First-principles data

Crystal, Space group, Case, Functional, Remark, Result
adsorbate-free Mo (110) facet, -, "C atom (bonded to 3 H and C; one of 8 alike) of intact adsorbed Ti(OiPr)4, coverage 0.65 per nm²", r2SCAN ΔSCF on r2SCAN+rVV10 geometries, not checked against measurements, "core-level C 1s binding-energy shift (relative to C bonded to 3 H and C in gaseous Ti(OiPr)4, after adding the adsorbate-free surface's work function) -0.28 eV; initial-state part of the C 1s shift (relative to C bonded to 3 H and C in gaseous Ti(OiPr)4, after adding the adsorbate-free surface's work function) 1.55 eV; final-state (screening) part of the C 1s shift (relative to C bonded to 3 H and C in gaseous Ti(OiPr)4, after adding the adsorbate-free surface's work function) -1.83 eV"
4H-carborundum, "P63mc, no. 186", "fluorine-gallium pair (FC–GaSi), 4H polytype, charge 0, on the Si site with 4 C at 1.89 to 1.90 Å and the C site with 4 Si at 1.89 Å, atom: Ga with 3 C at 1.94 to 1.95 Å and 1 F at 2.07 Å, part of the defect", r²SCAN, -, ground-state Bader charge of Ga 1.30 e
4H-SiC (P63mc) with Tl on 1.56% of the C sites (7.6×10²⁰ cm⁻³), -, "periodic array of neutral dopants, site beside 4 Si (hexagonal), at the undoped r2SCAN lattice, site symmetry 3m, no spin-orbit coupling", TASK on r2SCAN geometries, "not checked against measurements; another form is close in energy, and other methods may prefer it", "shift upon doping of the lowest component of the split minority-spin CBM -0.169 eV; weight of the conduction band minimum (CBM) state in its lowest split level, minority spin 23 %; shift of the second-lowest minority-spin CBM-derived level upon doping 0.076 eV; spectral weight of the second-lowest CBM-derived level (minority spin) 70 %"
bond-breaking step that turns adsorbed CHN(CH)CHCHN into adsorbed CHN(C)CHCHN plus hydrogen adatom on Co/Si-terminated CoSi2(110), -, -, rev-vdW-DF2, not checked against measurements; the surface itself rearranges, ΔE_r (each adsorbed species calculated separately) 0.21 eV
SnF4(001), -, "ligand transfer F* + Hhfac → hfac* + HF, which hands hfac to a top Sn atom (originally bonded to 6 F), 1.65 nm² cell", ωB97M-V//r2SCAN+rVV10, r2SCAN+rVV10 missed its lab check on barriers; a higher saddle may lie on the way; a more strongly bound state lies off this path, "effective barrier including desorption, defined as the largest rise from any state to a later state 0.60 eV"
HfZrO4, Pc, "La on Zr's site next to Ta on Hf's site, polar orthorhombic phase, Hf and Zr in alternate (001) planes, charge -1, spin 1/2, about C1 symmetry, nucleus: Hf with 7 O at 2.05 to 2.26 Å, 3.83 Å from the atom with the most spin", HSE06, hardly checked against measurements for such a metal; the isotropic part lacks core polarization, ¹⁷⁷Hf isotropic hyperfine parameter a_iso 3.64 MHz; ¹⁷⁷Hf anisotropic hyperfine parameter b (A∥ = a + 2b) 0.41 MHz
the reaction HCOOH* → COOH* + H* on Ru(10-15) precovered with 1.2 dmpd per nm², -, "1.69 nm² cell, dmpd: 2,4-dimethylpentadienyl", RPBE//rev-vdW-DF2, any barrier to entering the layer is left out, transition-state energy relative to the gas-phase reactant -0.19 eV
amorphous ternary oxide containing gallium and zinc in a mole ratio of 1 to 2, -, "O atom (bonded to 3 Ga; 2.32 Å from the defect) at an O vacancy holding two H (charge 0; as two H on metals; the missing O was bonded to 2 Ga and 1 Zn; nearest metals Zn at 1.7 Å, Ga at 2.3 Å, Ga at 2.3 Å, Zn at 3.4 Å and Ga at 3.4 Å)", HSE06 on r2SCAN geometries, such values missed their lab check; a learned potential made the glass, ¹⁷O C_Q 5.27 MHz